Task: estimate the GGA-PBEsol result for Mn₃FeCo₂Ni₆ (space group #25) ((001) biaxial strain, ε = -1%).
Answer: lattice constant a 3.509 Å, lattice constant b 4.854 Å, lattice constant c 7.442 Å, density 9.049 g/cm³, mean distance to the nearest neighbour 2.416 Å and shortest distance from Co to its first shell of neighbours 2.397 Å